Computed values

r2SCAN+rVV10 predicts that CuNb$_4$Te$_2$Se$_6$ (C2/m) has a d$_{NN}$(Cu–Se) of 2.53 Å, a d$_{NN}$(Nb–Se) of 2.58 Å and a d$_{NN}$(Nb–Te) of 2.77 Å. r2SCAN+U predicts that manganese protactinium neptunium oxide (MnPaNpO$_6$) (C2/c) has a d$_{NN}$(Np–O) of 2.07 Å, a d$_{NN}$(Pa–O) of 2.13 Å and a d$_{NN}$(Mn–O) of 2.15 Å. r2SCAN gives lanthanum niobium ruthenium germanide (LaNbRuGe$_2$) (I$\bar{4}$m2) a d$_{NN}$(Nb–Ge) of 2.58 Å, a d$_{NN}$(Ru–Ge) of 2.58 Å and a d$_{NN}$(La–Ge) of 3.22 Å. r2SCAN+rVV10 predicts that La$_4$Sb$_2$PTe (P2/m) has a d$_{NN}$(La–P) of 3.09 Å, a d$_{NN}$(La–Sb) of 3.17 Å and a d$_{NN}$(La–Te) of 3.22 Å.